Simulation summary

PET-OMAD-S (machine-learned potential) gives InAl₄P₃N₂ [R3m, No. 160] a shear modulus (Hill average) of 41.41 GPa, a Young's modulus (Hill average) of 108.9 GPa, an elastic constant C11 of 142.8 GPa, an elastic constant C12 of 64.77 GPa, an elastic constant C13 of 64.52 GPa and an elastic constant C33 of 228.6 GPa.